Relaxed structures from a DFT study of anatase TiO2 with 1 Gd for Ti and 1 Ta for Ti in 16 formula units; lowest arrangement found, stress-free

They can include metastable forms, forms that only their symmetry keeps from distorting, and reference structures, such as a clean host or a free molecule. Many lattices were held, and may come from another functional. Learned potentials proposed many of the starting structures, and made any amorphous part.

A crystal, started in the anatase structure (GdTaTi14O32), loosely relaxed in PBEsol with the lattice free:
{"group": "C2", "cell": {"a": 10.764, "b": 10.761, "c": 9.762, "beta": 90.33}, "sites": [["Gd", "2a", 0, 0.7436, 0], ["O", "4c", 0.0002, 0.2445, 0.2069], ["O", "4c", 0.0003, 0.744, 0.7664], ["O", "4c", 0.001, 0.4928, 0.7023], ["O", "4c", 0.0014, 0.9963, 0.2983], ["O", "4c", 0.1239, 0.1214, 0.4575], ["O", "4c", 0.1243, 0.3697, 0.5431], ["O", "4c", 0.1252, 0.1191, 0.0462], ["O", "4c", 0.1257, 0.3701, 0.9547], ["O", "4c", 0.1264, 0.8715, 0.5349], ["O", "4c", 0.1274, 0.6178, 0.4644], ["O", "4c", 0.133, 0.8809, 0.9346], ["O", "4c", 0.1378, 0.6104, 0.0628], ["O", "4c", 0.2474, 0.2446, 0.7024], ["O", "4c", 0.249, 0.2422, 0.2983], ["O", "4c", 0.2493, 0.9932, 0.2035], ["O", "4c", 0.2494, 0.4917, 0.23], ["Ta", "2a", 0, 0.2446, 0], ["Ti", "2b", 0, 0.4978, 0.5], ["Ti", "2b", 0, 0.9972, 0.5], ["Ti", "4c", 0.1181, 0.8626, 0.737], ["Ti", "4c", 0.127, 0.3714, 0.7422], ["Ti", "4c", 0.1277, 0.1167, 0.2577], ["Ti", "4c", 0.1341, 0.6103, 0.2617], ["Ti", "4c", 0.2492, 0.9938, 0.9938], ["Ti", "4c", 0.2496, 0.747, 0.4997]]}

A crystal, started in the anatase structure (1 Gd, 32 O, 1 Ta and 14 Ti atoms), loosely relaxed in PBEsol with the lattice free:
48
Lattice="7.6072 -0.001 0.018 -0.0009 7.6013 -0.0055 0.0226 -0.0071 9.788" pbc="T T T"
Ti -0.001 7.589 -0.004
O 0 5.7 0.439
O 0.002 1.879 0.462
O 3.787 1.743 0.614
O 3.785 5.89 0.624
O 0.02 3.793 1.97
O 7.606 7.592 2.021
O 3.807 3.816 2.252
O 3.827 7.594 2.331
Ti 7.609 1.894 2.444
Ti 7.609 5.696 2.468
Ta 3.808 1.91 2.605
Ti 3.808 5.759 2.591
O 1.864 1.897 2.931
O 5.75 1.914 2.936
O 1.883 5.696 2.911
O 5.73 5.68 2.92
O 7.603 1.853 4.503
O 3.806 5.708 4.539
O 7.605 5.718 4.475
O 3.807 1.878 4.589
Ti 1.865 5.69 4.886
Ti 5.707 5.685 4.903
Ti 1.828 1.862 4.976
Ti 5.75 1.866 4.996
O 1.874 3.791 5.249
O 5.754 3.792 5.269
O 1.884 7.584 5.318
O 5.718 7.584 5.337
O 1.893 1.862 6.886
O 5.758 1.866 6.904
O 1.926 5.721 6.874
O 5.722 5.717 6.894
Ti 2.017 3.805 7.216
Ti 5.88 3.809 7.247
Ti 1.906 7.567 7.333
Ti 5.747 7.566 7.346
O 0.038 3.841 7.503
O 3.819 3.803 7.501
O 0.019 7.575 7.77
O 3.822 7.591 7.806
O 1.768 3.744 9.145
O 5.9 3.74 9.185
O 1.906 -0.008 9.334
O 5.735 7.593 9.344
Ti 3.822 7.583 9.746
Ti 0.034 3.795 9.755
Gd 3.832 3.829 9.756

A crystal, started in the anatase structure (GdTaTi14O32), loosely relaxed in PBEsol with the lattice free:
{"group": "C2", "cell": {"a": 10.767, "b": 10.762, "c": 9.773, "beta": 90.39}, "sites": [["Gd", "2a", 0, 0.0011, 0], ["O", "4c", 0.0003, 0.7486, 0.7053], ["O", "4c", 0.001, 0.001, 0.2327], ["O", "4c", 0.0012, 0.5003, 0.2047], ["O", "4c", 0.0025, 0.253, 0.2982], ["O", "4c", 0.1236, 0.3793, 0.4572], ["O", "4c", 0.1238, 0.3756, 0.0452], ["O", "4c", 0.1247, 0.6259, 0.5444], ["O", "4c", 0.1252, 0.6242, 0.9552], ["O", "4c", 0.1264, 0.1281, 0.535], ["O", "4c", 0.1278, 0.8765, 0.4622], ["O", "4c", 0.1345, 0.1366, 0.9338], ["O", "4c", 0.1379, 0.8658, 0.0606], ["O", "4c", 0.2457, 0.5018, 0.7045], ["O", "4c", 0.2485, 0.2491, 0.7651], ["O", "4c", 0.2492, 0.2497, 0.2011], ["O", "4c", 0.2496, 0.4983, 0.299], ["Ta", "2b", 0, 0.753, 0.5], ["Ti", "2a", 0, 0.4974, 0], ["Ti", "2b", 0, 0.2577, 0.5], ["Ti", "4c", 0.1167, 0.1187, 0.736], ["Ti", "4c", 0.1254, 0.6226, 0.7566], ["Ti", "4c", 0.1254, 0.3749, 0.2517], ["Ti", "4c", 0.1389, 0.8679, 0.2552], ["Ti", "4c", 0.2474, 0.2499, 0.9984], ["Ti", "4c", 0.249, 0.5051, 0.4986]]}

A crystal, started in the anatase structure (1 Gd, 32 O, 1 Ta and 14 Ti atoms), loosely relaxed in PBEsol with the lattice free:
48
Lattice="7.5862 0.0012 -0.0259 0.0011 7.6235 -0.0066 -0.0323 -0.0085 9.7768" pbc="T T T"
Ti 3.825 3.795 0.037
Ti 7.57 3.795 0.019
Ti 0.118 7.607 0.113
Ti 3.975 7.607 0.08
O 3.814 1.913 0.433
O 0.021 5.671 0.449
O 3.81 5.677 0.431
O 0.016 1.917 0.453
O 3.828 3.796 1.978
O 7.528 3.796 1.972
O 0.009 7.606 2.088
O 3.798 7.607 2.067
Ti 3.801 1.895 2.395
Ti 7.54 1.903 2.39
Ti 3.803 5.718 2.391
Ti 7.538 5.709 2.385
O 1.894 1.942 2.764
O 5.682 1.896 2.821
O 1.894 5.629 2.763
O 5.682 5.694 2.819
O 3.821 1.881 4.389
O 7.563 1.909 4.367
O 3.821 5.703 4.389
O 7.564 5.672 4.363
Ti 1.901 1.798 4.68
Ti 1.903 5.65 4.677
Ti 5.691 1.89 4.838
Ti 5.693 5.688 4.837
O 1.925 7.595 4.995
O 1.974 3.791 5.128
O 5.689 3.79 5.275
O 5.721 7.602 5.309
O 1.762 1.987 6.645
O 1.744 5.584 6.657
O 5.669 1.902 6.833
O 5.678 5.679 6.831
Ta 1.869 3.786 7.223
Ti 5.672 3.788 7.265
Gd 1.897 7.597 7.323
Ti 5.697 7.601 7.27
O 3.767 3.793 7.711
O 7.546 3.781 7.732
O 3.975 7.602 7.909
O 7.403 7.611 7.935
O 1.877 3.781 9.281
O 5.659 3.788 9.285
O 1.881 7.597 9.574
O 5.697 7.592 9.66

A crystal, started in the anatase structure (1 Gd, 32 O, 1 Ta and 14 Ti atoms), loosely relaxed in PBEsol with the lattice free:
48
Lattice="7.6094 -0.0005 0.0209 -0.0005 7.6121 0.0174 0.026 0.0216 9.7735" pbc="T T T"
Ti 3.79 3.804 0.042
O 0.008 1.915 0.432
O 0.007 5.701 0.435
O 3.757 2.044 0.617
O 3.768 5.54 0.624
O 7.605 3.811 2.018
O 0.026 7.605 1.965
O 3.838 3.789 2.262
O 3.8 7.616 2.283
Ti 0.027 1.903 2.369
Ti 3.757 1.804 2.505
Ti 0.01 5.697 2.455
Ti 3.803 5.563 2.566
O 1.865 1.915 2.89
O 5.736 1.889 2.891
O 1.879 5.688 2.908
O 5.732 5.713 2.925
O 7.616 1.943 4.469
O 3.788 1.952 4.519
O 3.808 5.683 4.54
O 7.603 5.715 4.477
Ta 5.703 1.936 4.896
Ti 1.869 1.962 4.902
Ti 1.864 5.734 4.883
Ti 5.687 5.72 4.881
O 1.894 0.02 5.214
O 1.871 3.825 5.303
O 5.724 3.839 5.328
O 5.727 7.617 5.271
O 1.922 1.949 6.845
O 5.747 1.942 6.898
O 1.933 5.693 6.859
O 5.732 5.688 6.897
Ti 2.036 7.623 7.194
Ti 1.931 3.833 7.319
Ti 5.893 7.585 7.292
Ti 5.735 3.854 7.407
O 0.043 7.599 7.464
O 3.828 7.62 7.505
O 0.027 3.826 7.772
O 3.823 3.811 7.814
O 1.766 0.042 9.109
O 5.907 0.029 9.178
O 1.915 3.83 9.332
O 5.732 3.833 9.351
Ti 0.049 3.847 9.766
Ti 0.051 7.617 9.761
Gd 3.826 7.613 9.773

A crystal, started in the anatase structure (1 Gd, 32 O, 1 Ta and 14 Ti atoms), relaxed in PBEsol with the lattice free:
48
Lattice="7.6047 0.0019 -0.0342 0.0017 7.6071 -0.0092 -0.0422 -0.0116 9.7691" pbc="T T T"
O 0.048 1.897 0.158
O 0.136 5.697 0.232
O 3.849 1.901 0.447
O 3.799 5.706 0.401
O 7.472 3.935 1.759
O 7.464 7.461 1.771
O 3.78 3.809 1.965
O 3.784 7.604 1.964
Ti 0.029 5.696 2.291
Ti 3.758 5.703 2.344
Ti 3.802 1.901 2.448
Gd -0.006 1.892 2.453
O 1.879 5.704 2.832
O 5.666 5.699 2.833
O 2.066 1.91 3.046
O 5.531 1.913 3.075
O -0.005 5.695 4.394
O 3.769 5.706 4.405
O -0.02 1.898 4.725
O 3.809 1.889 4.738
Ta 5.693 5.703 4.844
Ti 1.883 5.704 4.89
Ti 2.048 1.9 4.991
Ti 5.799 1.901 4.99
O 1.89 3.83 5.33
O 5.689 3.82 5.335
O 1.884 7.577 5.326
O 5.698 7.588 5.331
O 1.893 5.705 6.872
O 5.63 5.706 6.884
O 1.887 1.9 6.966
O 5.664 1.901 6.98
Ti 1.853 0.008 7.308
Ti 1.852 3.82 7.302
Ti 5.629 0.02 7.374
Ti 5.627 3.802 7.37
O -0.031 3.845 7.685
O 3.761 3.817 7.732
O -0.031 7.545 7.684
O 3.762 7.594 7.732
O 1.899 0.009 9.307
O 1.902 3.772 9.297
O 5.652 3.815 9.283
O 5.655 7.569 9.282
Ti -0.011 3.705 9.647
Ti -0.008 7.505 9.647
Ti 3.752 0 9.747
Ti 3.752 3.776 9.741

A crystal, started in the anatase structure (1 Gd, 32 O, 1 Ta and 14 Ti atoms), relaxed in r2SCAN+rVV10 with the lattice free:
48
Lattice="7.6125 0.0014 -0.0318 0.0013 7.6192 -0.01 -0.0393 -0.0125 9.7475" pbc="T T T"
O 0.031 1.9 0.145
O 0.111 5.705 0.223
O 3.848 1.903 0.442
O 3.794 5.714 0.396
O 7.507 3.939 1.763
O 7.498 7.469 1.774
O 3.79 3.815 1.966
O 3.795 7.614 1.965
Ti 0.029 5.702 2.286
Ti 3.761 5.711 2.34
Gd 0.001 1.893 2.45
Ti 3.812 1.903 2.444
O 1.886 5.712 2.823
O 5.678 5.706 2.824
O 2.076 1.911 3.038
O 5.541 1.914 3.066
O -0.003 5.704 4.391
O 3.778 5.716 4.401
O -0.018 1.902 4.728
O 3.816 1.893 4.735
Ta 5.703 5.713 4.834
Ti 1.89 5.713 4.878
Ti 2.054 1.904 4.982
Ti 5.806 1.905 4.983
O 1.897 3.836 5.314
O 5.695 3.827 5.319
O 1.89 7.589 5.309
O 5.704 7.598 5.314
O 1.897 5.715 6.86
O 5.635 5.715 6.872
O 1.891 1.903 6.956
O 5.672 1.904 6.971
Ti 1.854 0.008 7.292
Ti 1.853 3.828 7.286
Ti 5.633 0.02 7.358
Ti 5.631 3.81 7.353
O 7.58 3.852 7.629
O 7.581 7.557 7.628
O 3.765 3.822 7.711
O 3.766 7.607 7.71
O 1.898 0.005 9.291
O 1.902 3.777 9.281
O 5.656 3.822 9.267
O 5.659 7.577 9.265
Ti -0.014 3.709 9.625
Ti -0.012 7.515 9.624
Ti 3.755 -0.003 9.728
Ti 3.754 3.78 9.722

A crystal, started in the anatase structure (1 Gd, 32 O, 1 Ta and 14 Ti atoms), relaxed in LDA with the lattice free:
48
Lattice="7.5494 0.0025 -0.0363 0.0024 7.5357 -0.0083 -0.045 -0.0103 9.6863" pbc="T T T"
Ti 3.774 0.023 -0.019
Ti 3.777 3.751 -0.02
O 0.071 1.879 0.153
O 0.183 5.648 0.24
O 3.837 1.886 0.443
O 3.775 5.658 0.397
O 7.356 3.902 1.742
O 7.349 7.397 1.747
O 3.747 0.008 1.968
O 3.748 3.774 1.955
Ti 0.024 5.646 2.26
Ti 3.727 5.651 2.323
Gd -0.004 1.879 2.426
Ti 3.775 1.883 2.459
O 1.857 5.656 2.802
O 5.617 5.652 2.801
O 2.039 1.933 3.022
O 5.505 1.935 3.047
O -0.008 5.626 4.352
O 3.732 5.647 4.365
O 3.779 1.829 4.649
O -0.013 1.863 4.692
Ti 1.862 5.644 4.84
Ta 5.647 5.643 4.795
Ti 2.004 1.876 4.948
Ti 5.743 1.877 4.941
O 1.882 3.785 5.284
O 5.634 3.772 5.291
O 1.861 7.498 5.277
O 5.656 7.513 5.284
O 1.882 5.645 6.816
O 5.591 5.646 6.827
O 1.884 1.876 6.907
O 5.616 1.877 6.922
Ti 1.853 3.771 7.248
Ti 1.851 7.523 7.243
Ti 5.593 0.006 7.31
Ti 5.594 3.756 7.308
O -0.031 3.809 7.619
O -0.031 7.471 7.618
O 3.736 3.779 7.669
O 3.736 7.513 7.665
O 1.888 0.018 9.229
O 1.891 3.732 9.224
O 5.616 3.79 9.21
O 5.617 7.496 9.205
Ti -0.008 3.727 9.567
Ti -0.009 7.494 9.565
